When FeMoO4 in P-1, #2 (element: Fe) is calculated with PBEsol+U+V, the mean Hubbard parameter U from linear-response calculations is 8.17 eV, the mean linear-response V (metal–ligand) is 1.27 eV and the d-orbital contribution to the valence band maximum from PBEsol+U+V is 27 %.
When Mg<sub>3</sub>NiO<sub>4</sub> in Pm-3m, no. 221 (element: Ni) is calculated with PBEsol+U+V, the mean Hubbard parameter U from linear-response calculations is 7.54 eV, the mean linear-response V (metal–ligand) is 0.82 eV and the d-orbital contribution to the valence band maximum from PBEsol+U+V is 7 %.
We ran PBEsol+U+V on Ga<sub>2</sub>VO<sub>4</sub> in Imma, no. 74 (element: V) and found that its mean Hubbard parameter U from linear-response calculations is 6.34 eV, its mean linear-response V (metal–ligand) is 0.83 eV and its d-orbital contribution to the valence band maximum from PBEsol+U+V is 75 %.